Compound; System; Theory; Minimum WBI of the In–O bonds to the ligand's carboxyl donor atoms; In–O(ligand carboxyl) Wiberg bond order (max.); Wiberg bond order from In to the ligand's alcohol OH; In–OH Wiberg bond index; In–O(water) Wiberg bond order
aqueous [In(C6H5O7)(OH)(H2O)2]⁻; "distorted octahedral, singlet, ligand bound by 1 alcohol OH and 2 carboxyl O, protonated at coordinated alcohol O; ligand, in any protonation state: citrate"; ωB97M-V/SMD//B3LYP-D4 with no outer waters; 0.34; 0.36; 0.28; 0.61; 0.26